First-principles data

- Mn3As (Cmcm, #63), neutral vacant manganese site, Wyckoff position 4c at (0, 0.81, 0.25), Mn-rich limit: r²SCAN E_f 0.6 eV
- alpha-Ta3Ge, neutral vacant tantalum site, at (0.02, 0.14, 0.24), Wyckoff 8g, in the Ta-rich regime: r²SCAN E_f 2.2 eV
- clinopyroxene CaMgSi2O6, neutral vacant oxygen site, 8f site at (0.14, 0.25, 0.68), O-rich conditions: r²SCAN E_f 6.0 eV
- monoclinic BaBiO3 (C2/m, #12), neutral vacant oxygen site, O-rich chemical potentials, position 4i, (x, y, z) = (0.26, 0, 0.19): r²SCAN E_f 1.8 eV
- Ni2W(CN)8 (I4/mcm, #140), neutral vacant nickel site, nickel chemical potential at its upper limit: r²SCAN E_f 5.0 eV
- BaPt2P3 (P21/c, #14), neutral vacant phosphorus site, Wyckoff position 4e at (0.07, 0.12, 0.57), P-rich limit: r²SCAN E_f 3.3 eV
- α-Cu3(AsO4)2 (P21/c, #14), neutral vacant copper site, lattice site 2a (0 0 0), μ_Cu at the Cu-rich limit: r²SCAN E_f 3.7 eV
- AgZn2AlTe4 (I-42m), neutral Ag vacancy, Ag-rich: r2SCAN+rVV10 E_f 0.7 eV
- μ-Nb7Co6, neutral vacant cobalt site, cobalt chemical potential at its upper limit: r²SCAN E_f 2.1 eV
- BaHo2PdO5 (P4/mbm, #127), neutral vacant holmium site, holmium chemical potential at its upper limit: r²SCAN E_f 11.5 eV
- Ag2CdGeS4 (Pmn21), neutral S vacancy, site 2a at 0 0.68 0.32, S-rich: r²SCAN E_f 1.8 eV
- RhRuS4 (P21/c), neutral Rh vacancy, Rh-rich: r²SCAN E_f 0.4 eV
- SrSeO4 (P21/c), neutral Sr vacancy, Sr-rich: r²SCAN E_f 12.6 eV
- Ba2Mo3As3 (P-6m2), neutral Mo vacancy, site 3k at 0.58 0.42 0.5, Mo-rich: r²SCAN E_f 2.7 eV
- Na4B2O5 (C2/c), neutral B vacancy, B-rich: r²SCAN E_f 8.7 eV
- wurtzite MgSe (P63mc), neutral Mg vacancy, Mg-rich: r2SCAN+rVV10 E_f 5.8 eV
- CdZn3Se4 (P-43m), neutral Se vacancy, Se-rich: r²SCAN E_f 3.4 eV
- Sc2Mo3O12 (Pbcn), neutral O vacancy, site 8d at 0.09 0.08 0.17, O-rich: r²SCAN E_f 5.3 eV
- HfNi2Si2 (I4/mmm, #139), neutral vacant silicon site, silicon chemical potential at its upper limit: r²SCAN E_f 2.7 eV
- SrNi2As2 (I4/mmm), neutral As vacancy, As-rich: r²SCAN E_f 2.1 eV
- Sr2CaBN3 (P4/mmm, #123), neutral vacant nitrogen site, lattice site 1a (0 0 0), μ_N at the N-rich limit: r²SCAN E_f 2.6 eV
- AlB2 (P6/mmm), neutral B vacancy, B-rich: r²SCAN E_f 1.6 eV
- Pd2Al (Pnma, #62), neutral vacant aluminum site, aluminum chemical potential at its upper limit: r²SCAN E_f 3.0 eV
- Mn3(PO4)2 (P21/c), neutral P vacancy, P-rich: r2SCAN+U E_f 10.1 eV
- ordered Mg0.5Cd0.5Te (I-42d, #122), neutral vacant magnesium site, magnesium chemical potential at its upper limit: r2SCAN+rVV10 E_f 4.2 eV
- SrCuAs (P63/mmc, #194), neutral vacant arsenic site, arsenic chemical potential at its upper limit: r²SCAN E_f 4.3 eV
- half-Heusler CaAuBi, neutral vacant calcium site, calcium chemical potential at its upper limit: r2SCAN+rVV10 E_f 2.9 eV
- D03 FeCo3, neutral vacant iron site, iron chemical potential at its upper limit: r²SCAN E_f 1.9 eV
- Sn2WO5 (P21/c, #14), neutral vacant oxygen site, Wyckoff position 4e at (0.31, 0.11, 0.65), O-rich limit: r2SCAN+rVV10 E_f 4.7 eV
- FeAl (P4/mmm, #123), neutral vacant aluminum site, aluminum chemical potential at its upper limit: r²SCAN E_f 2.5 eV
- In2AlAs3 (I-4m2, #119), neutral vacant arsenic site, Wyckoff position 2c at (0, 0.5, 0.25), As-rich limit: r2SCAN+rVV10 E_f 2.6 eV
- Cu12As4S13 (I-43m, #217), neutral vacant copper site, Wyckoff position 12e at (0.22, 0, 0), Cu-rich limit: r²SCAN E_f 0.4 eV